DFT results

We ran HSE03 on AlB4As5 (R3m, #160) and found that its calculated Eg is 0.4 eV.
We ran DFT-HSE06 on Ba3Ca (I4/mmm, #139) (on the lattice of Ba3Sr) and found that its calculated Eg is 0.0 eV.
When ZrSn2Se6 (C2/m, #12) is calculated with DFT-r2SCAN, the calculated Eg is 0.3 eV.
We ran HISS on MgLa2SnO6 (R-3, #148) (+0.8% uniaxial strain along [0001]) and found that its calculated Eg is 7.1 eV.